an O vacancy holding one H in amorphous Al-Sn-Zn oxide (Al:Sn:Zn = 1:2:4), charge +1, with H bonded to Zn at 1.60 Å, Zn at 1.79 Å, Zn at 2.12 Å, and 2.56 Å from the nearest O
functional: r²SCAN
remark: a learned potential made the glass; this method's wavenumbers just missed their lab check
highest H vibrational frequency in the harmonic approximation: 1723 cm⁻¹
net Bader charge of H: -0.44 e